Calculated properties

gaseous CF2Br2 (name: dibromodifluoromethane) was studied in binary-encounter-Bethe (BEB) theory on G0W0 levels//ωB97X-D3(BJ) (remark: not checked against measurements), where its total electron-impact ionization cross section at 12 eV equals 0.185 Å², its total electron-impact ionization cross section at 15 eV equals 1.59 Å², its total electron-impact ionization cross section at 20 eV equals 3.98 Å², its total electron-impact ionization cross section at 30 eV equals 7.58 Å², its total electron-impact ionization cross section at 50 eV equals 10.7 Å² and its total electron-impact ionization cross section at 70 eV equals 11.5 Å².

the reaction Cu(hfac)(cod)(g) + 3 AlH3(N(CH3)3)(g) → CuAl2(s) + AlH2(hfac)(g) + cod(g) + 3 N(CH3)3(g) + 7/2 H2(g) (cod: 1,5-cyclooctadiene, hfac: hexafluoroacetylacetonate) was studied in RPBE//rev-vdW-DF2 (remark: this method missed its lab check, putting depositions too far uphill), where its electronic reaction energy ΔEr equals -2.18 eV, its reaction free energy ΔG(T = 200 °C, pi = 1 bar for each gas) equals -5.16 eV, its reaction free energy ΔG(T = 300 °C, pi = 1 bar for each gas) equals -5.73 eV and its reaction free energy ΔG(T = 400 °C, pi = 1 bar for each gas) equals -6.31 eV.